Simulation summary

crystal, space group, system, theory, result
clinopyroxene MgGeO3, "C2/c, No. 15", "(001)-oriented surface, 10.3 Å film", PBE, mean distance to the closest neighbouring atom 1.818 Å; slab thickness between the outermost nuclei 9.127 Å; minimum interatomic distance 1.724 Å
ordered Sn0.5Ge0.5Bi2Te4, "C2/m, No. 12", "nanosheet, 2 layers", rev-vdW-DF2, mean distance to the closest neighbouring atom 3.062 Å; thickness between the outermost atoms 25.13 Å; mean interlayer spacing ⟨d⟩ 13.94 Å
rutile SnO2, -, "(110)-oriented surface, 6.8 Å film", r²SCAN, mean distance to the closest neighbouring atom 2.009 Å; slab thickness between the outermost nuclei 6.374 Å; minimum interatomic distance 1.976 Å
FeCoNi, P3m1, "(11-20) surface, 3.7 Å film", PBEsol, mean distance to the closest neighbouring atom 2.328 Å; slab thickness between the outermost nuclei 2.370 Å; minimum interatomic distance 2.205 Å